Q: What does DFT (LDA) give for a sheet of Bi2Sb2SeTe5 [C2/m] (2 layers)?
A: The E_vac − E_VBM is 5.24 eV.